DFT results

formula  case  method  result
the transition state in the aqueous cleavage of the Sc-N bond of ScCl2(H2O)-NHSc(OH)2(H2O) (a cluster model of ScN) by acid hydrolysis with H3O⁺  3 further explicit waters, etchant at 1 mol/L, hydrolysis; at this point: Sc-N breaks and 2 H transfers  B3LYP-D4/C-PCM  Sc-N bond distance (bond to the leaving group) 2.995 Å; modulus of the imaginary frequency ωi 151 cm^-1
reactant complex of the gas-phase ligand exchange Sc(N(CH3)2)3 + SiH2Cl2 → Sc(N(CH3)2)2Cl + SiH2ClN(CH3)2  in the singlet electronic state  ωB97X-D3(BJ)  r_Sc–N (bond cleaved in the reaction) 2.21 Å; Sc-N Mayer bond order (bond broken by the reaction) 0.38; r_Si–Cl (bond cleaved in the reaction) 2.10 Å; Si-Cl Mayer bond order (bond broken by the reaction) 1.09; r(Sc–Cl) for the bond made in the reaction 3.98 Å; MBO(Sc–Cl) for the bond formed during the reaction 0.04
transition state of the gas-phase ligand exchange Sc(Me-amd)Cp2 + Si2H6 → ScHCp2 + CH3NC(CH3)N(CH3)SiH2SiH3  singlet path, step 1 of 2; Me-amd: N,N'-dimethylacetamidinate  ωB97X-D3(BJ)  r_Sc–N (bond cleaved in the reaction) 2.18 Å; Sc-N Mayer bond order (bond broken by the reaction) 0.84; r_Si–H (bond cleaved in the reaction) 1.51 Å; Si-H Mayer bond order (bond broken by the reaction) 0.72; r(Sc–H) for the bond made in the reaction 2.08 Å; MBO(Sc–H) for the bond formed during the reaction 0.22
intermediate of the gas-phase ligand exchange Sc(Me-amd)3 + AlH3 → ScH(Me-amd)2 + AlH2(Me-amd)  singlet, with both the old and the new bonds; Me-amd: N,N'-dimethylacetamidinate  ωB97X-D3(BJ)  r_Sc–N (bond cleaved in the reaction) 2.21 Å; Sc-N Mayer bond order (bond broken by the reaction) 0.68; r_Al–H (bond cleaved in the reaction) 1.64 Å; Al-H Mayer bond order (bond broken by the reaction) 0.66; r(Sc–H) for the bond made in the reaction 2.08 Å; MBO(Sc–H) for the bond formed during the reaction 0.29
transition state of the gas-phase protolysis Sc(N(CH3)2)3 + N2H4 → Sc(N(CH3)2)2(NH2NH) + HN(CH3)2  on the singlet surface  ωB97X-D3(BJ)  Sc···N separation in the bond undergoing cleavage 2.17 Å; Mayer bond index of the breaking Sc···N bond 0.55; H···N separation in the bond undergoing cleavage 1.25 Å; Mayer bond index of the breaking H···N bond 0.52; bond-forming Sc···N distance 2.28 Å; Mayer bond order of the forming Sc-N bond 0.66
reactant complex of the gas-phase silylation Sc(N(CH3)2)3 + Si2H6 → Sc(N(CH3)2)2(SiH3) + SiH3N(CH3)2  in the singlet electronic state  ωB97X-D3(BJ)  r_Sc–N (bond cleaved in the reaction) 2.03 Å; Sc-N Mayer bond order (bond broken by the reaction) 0.80; length of the silicon–silicon bond that breaks during the reaction 2.32 Å; Mayer index for the Si–Si bond that undergoes scission 0.93; r(Sc–Si) for the bond made in the reaction 3.05 Å; MBO(Sc–Si) for the bond formed during the reaction 0.20